DFT results

cubic cobalt [Fm-3m], adsorbed O* on the (111) facet, step-bound O* with 1 Co of the edge row in its first shell, 1 O* per 7.3 Å of close-packed B step (triangular microfacet), unreconstructed vicinal (332), 11.3 Å terraces by GGA-PBEsol -> Δz above the unrelaxed step-edge atoms 1.39 Å, lateral offset from the unrelaxed step edge toward the lower terrace 0.78 Å, nearest O–Co separation 1.61 Å
NiAl [Pm-3m], adsorbed atomic C on the (110) surface, unreconstructed, with the step along [1-11], on the vicinal (5 4 -1) surface with terraces 10.5 Å wide, one C per 9.9 Å of step, with C at the step, bonded to 1 Ni of the step's foot, 1 Al of the step's edge, 1 Al of the terrace and 1 Al of the step's foot by GGA-PBEsol -> Δz above the unrelaxed step-edge atoms -0.69 Å, lateral offset from the unrelaxed step edge toward the lower terrace 1.86 Å, nearest C–Ni separation 1.87 Å
cubic iridium [Fm-3m], adsorbed Cl* on the (111) facet, (332) vicinal, no reconstruction, B step close-packed with triangular microfacet, terrace 12.5 Å, θ = 1 Cl per 8.1 Å of step, step-bound Cl, Ir coordination 1 (step edge), 1 (terrace) by GGA-PBEsol -> Δz above the unrelaxed step-edge atoms 0.21 Å, lateral offset from the unrelaxed step edge toward the lower terrace 2.35 Å, nearest Cl–Ir separation 2.40 Å
cubic ruthenium aluminide [Pm-3m], adsorbed O* on the (110) facet, unreconstructed, with the step along [1-11], on the vicinal (5 4 -1) surface with terraces 10.9 Å wide, one O per 10.3 Å of step, with O at the step, bonded to 1 Al of the terrace, 1 Al of the step's foot and 1 Ru of the terrace by GGA-PBEsol -> Δz above the unrelaxed step-edge atoms -0.91 Å, lateral offset from the unrelaxed step edge toward the lower terrace 2.78 Å, nearest O–Al separation 1.85 Å
cubic titanium nitride [Fm-3m], adsorbed Cu* on the (100) facet, unreconstructed (501), [010]-oriented steps, w = 10.5 Å, step-site Cu at 1 per 8.4 Å of step, coordination 1 N(edge) + 1 N(foot) + 1 Ti(subsurface) + 2 Ti(edge) by GGA-PBEsol -> Δz above the unrelaxed step-edge atoms -0.22 Å, lateral offset from the unrelaxed step edge toward the lower terrace 1.69 Å, nearest Cu–N separation 1.87 Å